Computed values

TiNb<sub>3</sub>Ru<sub>4</sub> (P4/mmm), 99Ru Mössbauer resonance
functional: r2SCAN meta-GGA
average isomer shift relative to Ru metal: 0.04 mm/s

Hf<sub>2</sub>MnPt (P4/mmm)
functional: r2SCAN meta-GGA
nearest-neighbour Hf–Mn distance: 2.75 Å
nearest-neighbour Hf–Pt distance: 2.84 Å

Ba<sub>2</sub>PdAg<sub>3</sub>Sn<sub>4</sub> (P-4m2)
functional: r2SCAN meta-GGA
imaginary part of the interband dielectric function at 3 eV: 8.6
imaginary part of the interband dielectric function at 5 eV: 5.4

ordered Ta<sub>2</sub>Ga<sub>0.5</sub>Al<sub>0.5</sub> (P4/mcc)
functional: r2SCAN meta-GGA
ρλ figure of merit along the worst transport axis: 21.3 ×10⁻¹⁶ Ω m²